Simulation summary

crystal	space group	functional	remark	energy relative to the Imm2 ordering with 62% unlike pairs [meV per atom]
Ta2CN	P-6m2	DFT-PBE	doubtful: it includes the strain energy of another functional's geometry	-5.992
TaTiN2	Pmm2	DFT (LDA)	doubtful: it includes the strain energy of another functional's geometry	16.47